Task: estimate the r2SCAN result for a Ga atom (bonded to 4 O; 3.88 Å from the defect) at an O vacancy holding one H (charge +1; as H on metal; the missing O was bonded to 2 Ga and 1 Zn; nearest metals Ga at 1.8 Å, Zn at 2.0 Å, Ga at 2.8 Å, Zn at 3.2 Å and In at 3.3 Å) in amorphous-phase InGaZnO4 (remark: not checked against measurements; a learned potential made the glass; without the cell's charged background, about 0.2 eV higher per unit of positive charge; with the core hole its sign may differ).
Answer: initial-state Ga 1s binding-energy shift (relative to its element's mean in the defect-free film) 0.46 eV and initial-state Ga 1s binding-energy shift (relative to the same atom without the defect) 0.08 eV